Calculated properties

When the Nb_W^0 defect in C3Nb5W [No. 156] (36-atom cell, from the pure elements) is calculated with DFT-r2SCAN, the formation energy is -0.85 eV.
We ran r2SCAN+rVV10 on the V_K^0 defect in KNa2NiO2 [No. 139] (30-atom cell, from the pure elements) (remark: doubtful: the cells may be in different spin or electronic states, so their differences needn't come from the stated change) and found that its formation energy is 0.10 eV.
We ran DFT-HSE06 on a neutral Te vacancy (6-fold site) in Ba2Bi2O2Te3 [C2/m] (27-atom cell, from the pure elements) (remark: doubtful: it includes the strain energy of another functional's geometry) and found that its formation energy is 2.08 eV.
We ran r2SCAN+rVV10 on a neutral Ni-on-Co antisite (next to 6 Co and 6 Ni) in Co7Ni2 [P-31m] (27-atom cell, Ni-rich) and found that its formation energy is 0.06 eV.
We ran DFT-r2SCAN on the V_Co^0 defect in Co2FeNi4Pt [No. 99] (32-atom cell, from the pure elements) and found that its formation energy is 1.65 eV.
When the H_i^0 defect in Ca3O6U [No. 148] (40-atom cell, from the pure elements) is calculated with MACE-MPA-0 (machine-learned potential), the formation energy is -0.36 eV.
We ran DFT-r2SCAN on a neutral I vacancy in a sheet of BaPbI (24-atom cell, from the pure elements) (remark: doubtful) and found that its formation energy is 3.18 eV.
We ran DFT-HSE06 on the V_Mn^0 defect in F6MnTi [No. 225] (32-atom cell, from the pure elements) (remark: doubtful: it includes the strain energy of another functional's geometry) and found that its formation energy is 9.12 eV.
When a neutral Y vacancy (7-fold site) in Y3NbO7 [C2221] (44-atom cell, from the pure elements) is calculated with DFT-PBEsol, the formation energy is 13.74 eV.
We ran DFT-HSE06 on the Sb_In^0 defect (site 2 of 3) in As5In6Sb [No. 5] (36-atom cell, from the pure elements) (remark: doubtful: it includes the strain energy of another functional's geometry) and found that its formation energy is 1.93 eV.
When the V_Se^0 defect (next to 1 Ag, 2 Bi and 3 Sr) in AgBiSe3Sr [No. 11] (24-atom cell, from the pure elements) is calculated with DFT (LDA) (remark: doubtful: it includes the strain energy of another functional's geometry), the formation energy is 2.22 eV.
When the V_Rh^0 defect in Pd6PtRh [No. 123] (32-atom cell, from the pure elements) is calculated with DFT-PBEsol, the formation energy is 1.12 eV.
We ran SevenNet-0 (machine-learned potential) on the V_As^0 defect in ordered InAs0.25Sb0.75 [No. 25] (32-atom cell, from the pure elements) (remark: doubtful) and found that its formation energy is 1.44 eV.
We ran DFT (LDA) on a neutral H vacancy (4-fold site) in ScCoH3 [Cmcm] (40-atom cell, from the pure elements) (remark: doubtful: it includes the strain energy of another functional's geometry) and found that its formation energy is 1.14 eV.
We ran PET-OMat-S (machine-learned potential) on the Ta_Mo^0 defect in MoNbP3Ta [No. 8] (36-atom cell, from the pure elements) and found that its formation energy is -0.61 eV.
We ran DFT-HSE06 on the V_Y^0 defect (next to 4 S and 2 Se) in AgSSeY [No. 35] (32-atom cell, from the pure elements) (remark: doubtful: it includes the strain energy of another functional's geometry) and found that its formation energy is 9.08 eV.
When the Pd_Cr^0 defect in CrCu2Pd9 [No. 123] (48-atom cell, from the pure elements) is calculated with BEEF-vdW (remark: not the ground state; doubtful: it includes the strain energy of another functional's geometry), the formation energy is 0.38 eV.
We ran DFT-PBEsol on the V_Ti^0 defect in Al3Ru6TaTi2 [No. 164] (36-atom cell, from the pure elements) and found that its formation energy is 5.15 eV.
We ran PET-OMat-S+D3(BJ) (machine-learned potential) on the Al_As^0 defect in Al4AsP2Sb [No. 82] (40-atom cell, from the pure elements) and found that its formation energy is 3.37 eV.
We ran DFT-r2SCAN on a neutral S vacancy (site 1 of 5) in Pb3Zn2S5 [Cm] (30-atom cell, from the pure elements) and found that its formation energy is 3.78 eV.
When the O_i^0 defect in Hf2In3Ti4 [No. 12] (27-atom cell, from the pure elements) is calculated with DFT-HSE06 (remark: doubtful: it includes the strain energy of another functional's geometry), the formation energy is -4.54 eV.
We ran OFR2 on the V_In^0 defect (13-fold site) in In3MoZr4 [No. 123] (32-atom cell, from the pure elements) (remark: doubtful: it includes the strain energy of another functional's geometry) and found that its formation energy is 1.77 eV.
When the V_As^0 defect (next to 2 Ni, 2 Pd and 3 Zr) in As4Ni3PdZr3 [No. 6] (33-atom cell, from the pure elements) is calculated with DFT-HSE06 (remark: doubtful: it includes the strain energy of another functional's geometry), the formation energy is 3.42 eV.
When the Ta_Mo^0 defect in MoTa3 [No. 225] (32-atom cell, Ta-rich) is calculated with PET-MAD-S 1.6 (machine-learned potential), the formation energy is -0.11 eV.
We ran DFT (LDA) on a neutral S vacancy (6-fold site) in Ca6HfS8 [Fm-3m] (30-atom cell, from the pure elements) (remark: doubtful: it includes the strain energy of another functional's geometry) and found that its formation energy is 5.11 eV.
When the Ta_W^0 defect in C4TaWZr2 [No. 10] (32-atom cell, from the pure elements) is calculated with DFT-PBEsol, the formation energy is -1.45 eV.
We ran optB88-vdW on the Zn_Zr^0 defect in Zn3Zr [No. 194] (24-atom cell, Zn-rich) (remark: doubtful: it includes the strain energy of another functional's geometry) and found that its formation energy is 0.84 eV.
When the V_I^0 defect (site 1 of 4) in I [No. 5] (24-atom cell, from the pure elements) is calculated with rVV10, the formation energy is 1.31 eV.
We ran PET-OMAD-S (machine-learned potential) on the Sn_Ag^0 defect (site 1 of 7) in Ag12AuSn3 [No. 38] (32-atom cell, from the pure elements) and found that its formation energy is 0.21 eV.
We ran DFT-PBEsol on the V_Cu^0 defect in Cu2MnS4Zr [No. 42] (32-atom cell, from the pure elements) and found that its formation energy is 0.94 eV.
We ran DFT-HSE06 on the Pb_S^0 defect (site 3 of 3) in Pb8S5SeTe2 [No. 10] (32-atom cell, from the pure elements) (remark: doubtful: it includes the strain energy of another functional's geometry) and found that its formation energy is 2.98 eV.
When a neutral S-on-Te antisite (next to 3 Bi) in Ge2Bi2STe4 [R3m] (36-atom cell, from the pure elements) is calculated with r2SCAN+rVV10, the formation energy is -0.23 eV.